Simulation summary

formula & space group & system & functional & remark & heat of formation [eV/atom] & lab value \\
\hline
SrZn3Cu2 & P6/mmm & - & PET-OMAD-S (machine-learned potential) & - & -0.17 & - \\
Li2AlInSe4 & I-4 & - & PET-OMAD-S (machine-learned potential) & - & -0.95 & - \\
Cs2Au2I5Br & Fmm2 & - & SevenNet-l3i5 (machine-learned potential) & - & -0.86 & - \\
Ge2PBr & Pmn21 & 2D form, 1 monolayer & DFT-LDA & doubtful: it includes the strain energy of another functional's geometry & -0.25 & - \\
Co2AgCu2 & C2/m & - & MACE-MPA-0 (machine-learned potential) & - & 0.27 & - \\
In2Al3P4As & Imm2 & - & GGA-PBEsol & - & -0.40 & - \\
ZnSiSe3 & R3c & - & DFT-LDA & doubtful: it includes the strain energy of another functional's geometry & -0.29 & - \\
Y2TaNbO8 & C2 & - & DFT-LDA & doubtful: it includes the strain energy of another functional's geometry & -3.59 & - \\
aluminum nitride & - & - & r²SCAN+D3(BJ) & doubtful: it includes the strain energy of another functional's geometry & -1.73 & formation enthalpy -318 kJ/mol (298.15 K) \\
AgGaSeTe & P3m1 & - & GGA-PBEsol & - & -0.15 & - \\
MgPbCSe & R3m & - & PET-OMat-S (machine-learned potential) & - & 0.55 & - \\
Pd3Sb2Se2 & C2/m & - & GGA-PBE & - & -0.35 & - \\
ScSbSe2Te & R3m & 2D form, 1 monolayer & PET-OMat-S+D3(BJ) (machine-learned potential) & - & -0.73 & - \\
InAlO3 & R-3c & - & GGA-PBEsol & - & -2.33 & - \\
SnGe & R3m & - & GGA-PBEsol & - & 0.09 & - \\
Cs2LiInCl6 & R-3m & - & vdW-DF & - & -2.04 & - \\